First-principles data

crystal	symmetry	method	magnetic moment [μB/atom]
MnSn2O5	P-1	HSE06	0.00
AlInCdO₄	P4₁22	r²SCAN	0.00